r²SCAN gives strontium scandate (100) [Pnma] a surface energy σ of 1.2 J m⁻².
r²SCAN gives UPt2Si [Pnma] a magnetic moment of 0.0 μ_B/atom.
r²SCAN predicts that Nb3Ni2 [I4/mmm] (remark: −0.65 eV on another face) has a hydrogen adsorption energy calculated with the r²SCAN functional of -1.12 eV.
r2SCAN+rVV10 predicts that interstitial O in Sc3SbTe2 [Immm] has an O–host binding energy for a single guest atom of 4.13 eV, a change in cell volume induced by one extra oxygen atom of 13.7 Å³ and a net cell magnetic moment change ΔM for one added O atom of 0.44 Bohr magnetons.
r²SCAN gives YCo2Ge2 [I4/mmm] a modulus of rigidity of 74 GPa and a Young's modulus (Y) of 184 GPa.
r²SCAN predicts that the (0001) surface of CaCu2Al [P63/mmc] has a surface energy σ of 0.9 J m⁻².
the study of a defect in DD-RSH-CAM (with r2SCAN's lattice and size correction) gives interstitial Zn in diamond-cubic Ge [Fd-3m] a DD-RSH-CAM donor transition level below the conduction band minimum of 0.19 eV and a depth of the deepest CTL from the closest band edge (DD-RSH-CAM functional) of 0.19 eV.
the RPA on parting layers (on PBEsol's orbitals, with r2SCAN+D4's spacing and relaxation) predicts that LiAgCl4 [C2/c] has a RPA exfoliation energy of 10.1 meV/Å².